With harmonic transition-state theory on rev-vdW-DF2, we obtain for the reaction Rh(CH3C(O)CHC(CH2)O)(acac)2* → Rh(acac)2* + CH3C(O)CHC(CH2)O* on Rh(111) (acac: acetylacetonate) (remark: this method missed its lab check on barriers) a lg(k$_{fwd}$/s⁻¹) at 200 °C of 4.5, a lg(k$_{fwd}$/s⁻¹) at 300 °C of 6.2, a lg(k$_{fwd}$/s⁻¹) at 400 °C of 7.5 and a common logarithm of the rate constant of the back reaction in s⁻¹ per site, at 300 °C and unit coverages of 1.9. Calculations on loss of one Br atom from adsorbed SiHBr to the surface, forming SiH* and Br*, on Si-terminated MoSi$_{2}$(112) in the tetragonal phase with rev-vdW-DF2 yield a breaking Si-Br bond distance at the TS of 2.40 Å, a magnitude of the imaginary frequency at the transition state in the rigid-slab approximation of 28 cm⁻¹, a Bader charge on the adsorbate in the transition state (net) of -0.20 e and an E$_{ZPE}$(TS) − E$_{ZPE}$(IS) of -0.01 eV. With HSE06 on r2SCAN geometries, we obtain for an Cu atom dissolved interstitially in amorphous Y$_{2}$O$_{3}$ (defect charge +1, E$_{F}$ at mid-gap, mean over cells (lowest-energy site in each)) (remark: not checked against measurements; a learned potential made the glass; the glass settled further in some cells) an E$_{sol}$ vs. isolated Cu atom of -3.25 eV. Calculations on a cobalt dopant on a boron site in BN (space group F$\bar{4}$3m) with r2SCAN with HSE06 band edges (remark: this method missed its lab check) yield a q$_{max}$ (stable charge states) of 2 e and a lowest stable defect charge state of -1 e.